We ran r2SCAN, for the best-conducting or the mean polarisation on RaNi2As2 (space group I4/mmm) and found that its energy of the first plasmon for the polarisation of highest conductivity or averaged over polarisations is 11.27 eV.
We ran r2SCAN+rVV10 on BaCdSb2 (space group I4/mmm) and found that its ΔE$_{f}$ is -0.76 eV/atom.
When CdSb2S4 (space group C2/m) is calculated with r2SCAN+D4, the electron density-of-states effective mass is 0.60 m0, the minimum interband spacing to the next-higher band over near-edge electron states is 0.80 eV, the smallest principal value of the conduction-band effective mass tensor is 0.23 m0, the effective electron mass m$_{n}$* in the direction of largest mass is 1.76 m0, the energy of the next band above the CBM at the same k-point, relative to the CBM is 1.22 eV and the hole density-of-states effective mass is 3.44 m0.
We ran r2SCAN+rVV10 on BaSe$_{6}$Th$_{2}$ (space group Immm) and found that its volume is 28.6 A^3/atom.
When Al$_{5}$Cu$_{8}$Re$_{2}$ (space group I4/mmm) is calculated with r2SCAN+rVV10, the theoretical density is 8.90 g/cm³, the signed distance to the hull of all other phases (positive above) is 47 meV per atom, the cohesive energy (E$_{coh}$) is 4.72 eV/atom and the electronic density of states at the Fermi level N(E$_{F}$) is 0.28 per eV per atom.
When LiRhSn4 (space group I4/mcm) is calculated with r2SCAN, the magnetic moment is 0.00 μB per atom.
We ran Boltzmann equation in PBEsol on alpha-H$_{2}$Mg (temperature: 300) and found that its average lattice thermal conductivity at room temperature from the Boltzmann transport equation (PBEsol) is 28.35 W m⁻¹ K⁻¹, its smallest principal value of the PBEsol BTE lattice thermal conductivity tensor at room temperature is 24.74 W m⁻¹ K⁻¹, its lattice thermal conductivity anisotropy κ$_{max}$/κ$_{min}$ at room temperature (PBEsol, BTE) is 1.44, its average fractional linewidth Γ/ω at room temperature from the phonon BTE with PBEsol force constants is 1.2 % and its ratio of off-diagonal to total phonon thermal conductivity at room temperature in a PBEsol BTE calculation is 1 %.
When Tc3C (space group P63/mmc) is calculated with r2SCAN, the magnetic moment is 0.00 μB per atom.
When F$_{4}$HgPb (space group P4/mmm) is calculated with r2SCAN, the signed distance to the hull of all other phases (positive above) is 0 meV per atom.
We ran r2SCAN+rVV10 on Bi$_{2}$Br$_{7}$Rb (space group P$\bar{1}$) and found that its lowest optical phonon frequency is 22 cm⁻¹ and its maximum phonon frequency ω$_{max}$ is 206 cm⁻¹.
When La$_{3}$N$_{6}$Nb$_{2}$ (space group I4/mmm) is calculated with r2SCAN, the ρ(300 K) for 8 nm × 8 nm wire from r2SCAN is 52.9 uOhm cm.
When BiIMg$_{2}$ (space group P$\bar{3}$m1) is calculated with r2SCAN+rVV10, the splitting between the top two valence bands at the VBM is 0.00 eV, the minimum interband spacing to the next-higher band over near-edge electron states is 0.07 eV, the smallest energy separation to the next band among states near the valence band maximum is 0.00 eV and the electron DOS effective mass m*$_{DOS}$ (limited) is 1.29 m0.
We ran r2SCAN on ClO$_{3}$ScSr$_{2}$ (space group I4mm) and found that its volume is 18.0 A^3/atom.
In the lab, Cu2S3Si (Cc) shows a density of 3.63 g/cm³ (low-temperature). When monoclinic Cu$_{2}$S$_{3}$Si is calculated with r2SCAN+rVV10, the theoretical density is 4.04 g/cm³, the signed distance to the hull of all other phases (positive above) is 3 meV per atom and the cohesive energy (E$_{coh}$) is 4.27 eV/atom.
We ran a switching path (energies and Berry phases in r2SCAN+rVV10) on Cl$_{2}$K$_{5}$NaO$_{2}$ (space group Amm2) and found that its ideal polarisation reversal field is 35.6 MV/cm.
When CuK$_{3}$Si$_{4}$ (space group Ama2) is calculated with r2SCAN, the volume is 29.6 A^3/atom.
We ran r2SCAN+rVV10 on As$_{3}$SiZr$_{2}$ (space group P$\bar{4}$m2) and found that its magnetic moment is 0.00 μB per atom.
We ran r2SCAN on BrKO$_{4}$SZn (space group P4/n) and found that its magnetic moment is 0.00 μB per atom.
When ZnIn2Cl4 (space group Pnma) is calculated with r2SCAN+rVV10, the theoretical density is 3.67 g/cm³, the signed distance to the hull of all other phases (positive above) is 12 meV per atom and the cohesive energy (E$_{coh}$) is 2.92 eV/atom.
We ran r2SCAN with independent particles and HSE06's gap on Ba$_{2}$O$_{4}$Sb (space group C2/m) (gap: HSE06, wavelength: 589, thickness: 500) and found that its spread of the absorption onset energy E$_{onset}$ between polarisations is 1.50 eV, its α at λ = 589 nm is 0.00 per μm, its photovoltaic efficiency limit for an absorber thickness of 500 nm is 9.6 % and its independent-particle electronic dielectric constant is 4.79.
We ran G0W0@r2SCAN (with r2SCAN's spin-orbit coupling added) on Mo$_{2}$Na$_{2}$O$_{7}$ (space group Cmce) and found that its computed difference between the direct and fundamental band gaps (G0W0+SOC) is 0.00 eV.
When CdPtSn (space group F$\bar{4}$3m) (wavelength: 633, thickness: 10) is calculated with r2SCAN, the minimum plasma frequency over polarization directions is 7.14 eV, the E$_{p}$,mid/E$_{p}$,max of the three principal plasma energies is 1, the reflectance at 633 nm is 71 %, the plasmonic FOM (−Re ε/Im ε) at 633 nm is 1.42, the L* is 76 and the red–green coordinate a* is 17.
When NaSbSe$_{2}$ (space group C2/c) (gap: HSE06, wavelength: 589, thickness: 500) is calculated with r2SCAN with spin-orbit coupling, by independent particles and with the shift to HSE06's gap, the variation of the optical absorption onset with polarisation (SOC included) is 0.79 eV, the α at 589 nm with spin–orbit interaction is 14.18 per μm, the maximum theoretical photovoltaic efficiency of a 500 nm thick absorber layer including spin-orbit coupling is 21.7 % and the ion-clamped dielectric constant (independent-particle approximation, SOC included) is 10.43.
We ran r2SCAN on Ag2TeO3 (space group Cm) and found that its theoretical density is 7.00 g/cm³ and its cohesive energy (E$_{coh}$) is 3.37 eV/atom.